Computed values

LAK predicts that HfSnTeS3 (space group Pm) (remark: doubtful: it includes the strain energy of another functional's geometry) has an energy relative to the composition-weighted average of HfSnS4 and HfSnTe4 in their P2/m forms of 5.838 meV/atom.